Calculated properties

With BLYP, we obtain for Al5 Co1 Pt4 in No. 123 a magnetic moment of 0.07 μB/atom.
Calculations on Co1 Ni1 Sn1 in No. 189 with r2SCAN meta-GGA yield a density of states within about 0.2 eV of the Fermi level of 0.956 states/eV per atom.
With r2SCAN meta-GGA, we obtain for Ca4 Ge1 Ni4 Si3 in No. 146 (+3% biaxial strain in the (0001) plane) a volume of 19.8 Å³/atom.
With PET-OMat-S (machine-learned potential), we obtain for CrHf2Pd in Fm-3m (remark: without LO-TO splitting) a highest zone-center phonon of 188 cm-1.
Calculations on N2 Ta1 W1 in No. 44 with AM05 yield a calculated band gap of 0.00 eV.
With DFT-LDA, we obtain for NiAs-type vanadium(II) sulfide in No. 194 a density of states within about 0.4 eV of the Fermi level of 0.740 states/eV per atom.
With HSE06+D3, we obtain for InAlS2Se in Cmc21 (+3% biaxial strain in the (010) plane, other dimensions held) a calculated band gap of 2.32 eV.
With PET-MAD-S 1.6 (machine-learned potential), we obtain for As1 F5 Mg1 in No. 71 (remark: doubtful: the cell is unstable against strain in DFT) a shear modulus (Hill average) of 30.31 GPa, a Young's modulus (Hill average) of 79.29 GPa, a Poisson's ratio (Hill average) of 0.308, a longitudinal speed of sound in a polycrystal of 5.668 km/s, a transverse speed of sound in a polycrystal of 2.985 km/s and an elastic Debye temperature of 416.9 K.